5-atom Mo cluster on the bare IrO2(110) surface, minimum-energy configuration found, non-reacted with the surface
functional: r2SCAN+rVV10
remark: this method missed its lab check; rests on an intact structure that is metastable against reacting with the surface; the thin slab distorts
energy per metal atom referenced to the bulk phase of the metal: 0.67 eV
binding energy per atom relative to free atoms (positive = bound): 5.32 eV
energy required to break up into separate 3- and 2-atom clusters on the surface: -0.54 eV